| Crystal | Space group | Case | experiment | Functional | Remark | Result |
|---|---|---|---|---|---|---|
| AsPI<sub>6</sub> | R3 | - | - | PBE+D3(BJ) | doubtful | ρ<sub>calc</sub> 5.112 g/cm^3; nearest-neighbor distance averaged over all atoms 2.755 Å; c-axis length 19.85 Å; mean separation ⟨d⟩ between phosphorus and its 3 closest neighbors 2.712 Å; mean separation ⟨d⟩ between arsenic and its 3 closest neighbors 2.798 Å |
| BaSrHfZrO6 | F-43m | - | - | r2SCAN | - | volume per atom 14 Å3/atom |
| TiAgAl<sub>2</sub> | P4/mmm | - | - | PET-OMAD-S (machine-learned potential) | - | volume per atom 16 Å3/atom |
| SnGePI | - | sheet | - | PBEsol | - | average in-plane Young's modulus of the sheet 63.44 N/m |
| (100) CdZn<sub>2</sub>S<sub>2</sub>Se surface | Imm2 | 3.9 Å slab | - | AM05 | doubtful: it includes the strain energy of another functional's geometry | E<sub>surf</sub> 0.3 J m⁻² |
| nickel monosilicide (NiSi) | Pmmn | neutral vacancy on the silicon sublattice, in the silicon-rich limit, using a cell of 32 atoms | - | r2SCAN+rVV10 | doubtful: it includes the strain energy of another functional's geometry | defect formation energy 1.3 eV |
| (11-20) Ti<sub>4</sub>CN<sub>3</sub> surface | R-3m | 4.5 Å slab | - | PBE | - | nearest-neighbor distance averaged over all atoms 2.066 Å; film thickness measured between the outermost atomic centers 3.158 Å; minimum distance between any two atoms 2.022 Å |
| (11-20) InGa<sub>2</sub>AsSb<sub>2</sub> surface | P3m1 | 6.6 Å slab | - | r2SCAN+D4 | - | calculated lowest direct bandgap 0.795 eV |
| Be<sub>3</sub>ZnO<sub>4</sub> | Amm2 | - | - | MACE-MPA-0 (machine-learned potential) | - | volume per atom 9 Å3/atom |
| Ga<sub>5</sub>AlN<sub>6</sub> | Cm | gallium-site silicon (site 2 of 5), sublattice concentration 1/20 | - | SevenNet-0 (machine-learned potential) | - | substitution energy -1.2 eV |
| Nb<sub>2</sub>CSn MAX phase | - | neutral interstitial carbon, simulation box of 32 atoms | - | r2SCAN+rVV10 | - | density of states within about 0.4 eV of the Fermi energy 0.478 states/eV per atom |
| boron arsenide (BAs) | P3m1 | nanosheet, 4-layer stack | - | rev-vdW-DF2 | - | nearest-neighbor distance averaged over all atoms 1.956 Å; vertical distance between the top and bottom atoms 11.12 Å; mean layer spacing 3.690 Å |
| (10-10) Mn<sub>3</sub>Ni<sub>6</sub>InGa<sub>2</sub> surface | P-3m1 | 7.2 Å slab | - | PBE | - | nearest-neighbor distance averaged over all atoms 2.436 Å; film thickness measured between the outermost atomic centers 5.812 Å; minimum distance between any two atoms 2.339 Å |
| ZrO2 | P42/nmc | (100) surface, 5.4 Å film | bulk ZrO2 (tetragonal, P42/nmc): band gap = 5.8 eV | r2SCAN+rVV10 | - | calculated energy gap 3.0 eV |
| In<sub>2</sub>Al<sub>2</sub>Ga<sub>4</sub>As<sub>5</sub>N<sub>3</sub> | Pm | - | - | PET-MAD-S 1.6 (machine-learned potential) | - | bulk elastic modulus 87 GPa |
| CsK | P4/mmm | - | - | PBEsol+D3(BJ) | - | volume per atom 81 Å3/atom |